DFT results

With r²SCAN with HSE06 band edges, we obtain for the Au interstitial in cubic yttrium oxide (remark: a lower state may be missing; spin-orbit coupling matters here, and is left out; less sure for a partly filled d or f shell; the carriers may be the host's own; an unsure finite-size correction; a charge may not be stable; the host's gap may be too narrow) a trap level E_t − E_v (4+/3+) of 0.30 eV and a trap depth E_c − E_t (4+/3+) of 5.35 eV.
Calculations on Al-site Cr in aluminum nitride (ground-state structure at each charge state q) with r2SCAN (remark: not checked against measurements) yield a trap level E_t − E_v (1+/0) of 2.24 eV, a pressure coefficient of the (+1/0) transition level relative to the valence band maximum of 11 meV/GPa and a linear pressure coefficient of E_CBM − ε(+1/0) of 31 meV/GPa.
Calculations on Ca on Si's site in 4H-SiC (P63mc) (on the quasi-cubic site of Si, net spin 1 μB at charge -1 and 0 μB at charge -2) with r2SCAN (remark: this method missed its lab check) yield a trap level E_t − E_v (1−/2−) of 1.27 eV and a trap depth E_c − E_t (1−/2−) of 1.34 eV.
With HISS, we obtain for Ge on N's site in wurtzite GaN (P63mc) (net spin 1 μB at charge +4 and 2 μB at charge +3, in a metastable form at charge +4) (remark: it has rearranged away from the named sites; one charge is never the lowest (negative U); the same atoms are lower as another defect; the spin is unsure; this method missed its lab check) a trap level E_t − E_v (4+/3+) of 0.61 eV and a trap depth E_c − E_t (4+/3+) of 3.45 eV.
Calculations on the Ru interstitial in hexagonal lanthanum oxide with r²SCAN with HSE06 band edges (remark: a lower state may be missing; less sure for a partly filled d or f shell; r2SCAN misplaces the host's 4f levels; a charge may not be stable; an unsure finite-size correction; the carriers may be the host's own; the host's gap may be too narrow) yield a trap level E_t − E_v (6+/5+) of 0.08 eV and a trap depth E_c − E_t (6+/5+) of 5.21 eV.
Calculations on a freestanding hexagonal BN monolayer with one B atom replaced by Sn and one H atom adsorbed next to it with rev-vdW-DF2 (remark: such values missed their lab check) yield an acceptor ionization energy (0/1−) of 4.04 eV and a Fermi-level position of the 0/-1 charge-state transition, with the vacuum level as zero of -1.93 eV.
With DD-RSH-CAM, we obtain for substitutional Ni in germanium (remark: an unsure finite-size correction; spin-orbit coupling matters here, and is left out; may be too deep; less sure for a partly filled d or f shell; this method missed its lab check) an acceptor ionization energy (0/1−) of 0.25 eV and a trap depth E_c − E_t (0/1−) of 0.46 eV. Experimentally, Ge (Fd-3m) has a defect level above the valence band of 0.2 eV (for Ni, acceptor) and a defect level below the conduction band of 0.31 eV (for Ni, acceptor).
With DD-r²SCAN, we obtain for Ir on Hf's site in monoclinic HfO2 (P21/c) (net spin 3 μB at charge +2 and 2 μB at charge +1, in a metastable form at charge +1) (remark: the spin is unsure) a trap level E_t − E_v (2+/1+) of 1.26 eV and a trap depth E_c − E_t (2+/1+) of 5.32 eV.